Simulation summary

Q: What does DFT (PBEsol) give for Sn-alloyed CaTiO3 perovskite with 5 Sn on the Ti sublattice per 8 formula units (single quasirandom configuration, fully relaxed at zero pressure) (remark: not checked against measurements)?
A: The formation energy relative to 0.375 perovskite CaTiO3 + 0.625 perovskite CaSnO3 is 37.7 meV per formula unit.